DFT results

Within LAK ΔSCF on r2SCAN geometries, an O atom (neighbours Ga at 1.84 Å (which has 4 O), Zn at 1.91 Å (3 O), Zn at 1.92 Å (4 O); 3.41 Å from the defect) at an O vacancy (charge +2; the missing O was bonded to 1 Ga and 3 Zn; nearest metals Zn at 2.3 Å, Zn at 2.8 Å, Zn at 3.3 Å, Zn at 3.3 Å and Zn at 3.6 Å) in amorphous ternary oxide containing gallium and zinc in a mole ratio of 1 to 2 (remark: not checked against measurements; a learned potential made the glass; includes a lasting rearrangement of the glass; without the cell's charged background, about 0.2 eV higher per unit of positive charge) is found to have a core-level O 1s binding-energy shift (relative to its element's mean in the defect-free film) of 0.27 eV. An O atom (neighbours Ga at 1.85 Å (which has 4 O), Zn at 1.89 Å (4 O), Zn at 1.98 Å (4 O), Ga at 2.17 Å (5 O); 2.5 Å from the defect) at interstitial H (charge -1; as H on metal; nearest metals Ga at 1.6 Å, Zn at 2.2 Å, Ga at 2.5 Å, Zn at 2.9 Å and Zn at 3.0 Å) in amorphous ternary oxide containing gallium and zinc in a mole ratio of 1 to 1 was studied in LAK ΔSCF on r2SCAN geometries (remark: not checked against measurements; a learned potential made the glass; usually not the lowest form at this charge; without the cell's charged background, about 0.2 eV higher per unit of positive charge), where its core-level O 1s binding-energy shift (relative to its element's mean in the defect-free film) equals 0.45 eV. A hydroxyl's O at interstitial H (charge -1; with two electrons trapped on metals) in amorphous ternary oxide containing indium and gallium in a mole ratio of 1 to 5 was studied in r2SCAN ΔSCF (remark: a learned potential made the glass; without the cell's charged background, about 0.2 eV higher per unit of positive charge; some sites may ionize in a larger cell; some sites aren't minima in HSE06; most sites include a lasting rearrangement of the glass; most sites are probably less stable than at charge +1), where its core-level O 1s binding-energy shift (relative to its element's mean in the defect-free film, mean over the 3 sites where it's bonded to 1 In and 2 Ga) equals 1.30 eV. An O atom (bonded to C) of intact adsorbed CO on clean (1̄11) face of HfO₂ in the monoclinic phase (coverage = 0.76/nm2) was studied in HSE06 ΔSCF on r2SCAN+rVV10 geometries (remark: not checked against measurements; less sure, as electrons probably drifted into a level that the hole pulls down), where its core-level O 1s binding-energy shift (relative to O bonded to C in gaseous CO) equals -1.52 eV. Within HSE06 ΔSCF on r2SCAN+rVV10 geometries, an O atom (in GeH3O3; bonded to 2 O) of the adsorbed product of the step O-GeH3* + O3 → O-GeH2(OOOH)* (earlier: Ge2H6 binds at O-H and loses GeH3 as GeH4; GeH3 = germyl) on SiO₂(101) (α-cristobalite, single SiOH: 4.9 nm⁻²) (coverage = 0.61/nm2) (remark: not checked against measurements; the product may have lower forms; less sure, as electrons probably drifted into a level that the hole pulls down) is found to have a core-level O 1s binding-energy shift (relative to O bonded to 2 O in gaseous O3) of -6.45 eV. Within PBEsol ΔSCF on r2SCAN+rVV10 geometries, an O atom (in HO2; bonded to H and O, and to Zn of the surface; donating an H bond to O) of the adsorbed product of the step OH* + H2O2 → OOH* + H2O on hydroxylated (0001) slab of wurtzite ZnO (bridging OH: 5.6 nm⁻²) (coverage = 0.92/nm2) (remark: not checked against measurements; the slab has an unscreened polarization field; the product may have lower forms; less sure, as electrons probably drifted into a level that the hole pulls down) is found to have a core-level O 1s binding-energy shift (relative to O bonded to H and O in gaseous H2O2) of -5.21 eV. Within HSE06 ΔSCF on r2SCAN geometries, a pair made of C substituting for O and La substituting for Zr in ordered Hf₀.₅Zr₀.₅O₂ (space group Pc, monoclinic) (polar orthorhombic phase, Hf and Zr in alternate (001) planes, charge +1, on the O site with 2 Hf at 2.13 to 2.25 Å and 2 Zr at 2.13 to 2.26 Å, atom: O with 1 C at 1.52 Å, 2 Hf at 2.16 to 2.33 Å and 2 Zr at 2.32 to 2.80 Å, 1.5 Å from the defect) (remark: such values missed their lab check) is found to have a core-level O 1s binding-energy shift (relative to the same site in the perfect crystal) of 1.58 eV and a core-level O 1s binding-energy shift (relative to the mean over O's sites in the perfect crystal) of 1.82 eV. Within HSE06 ΔSCF, an O atom (bonded to 3 Hf at 2.06 to 2.24 Å; 1.9 Å into the amorphous HfO2 from the interface) in a stack of bilayer of a-HfO₂ on top of a-InGaZnO₄ (remark: atoms' shifts narrowly missed their lab check; one small model of the interface) is found to have a core-level O 1s binding-energy shift (relative to the mean line inside the amorphous HfO2) of 0.32 eV.